DFT results

Ga4O2(BO4)(BO3) (Pmn21) by HSE06 => computed minimum direct band gap 4.95 eV; vs measured: Ga4O2(BO4)(BO3) (C2/m): band gap 4.46 eV (powder, hydrothermal synthesis)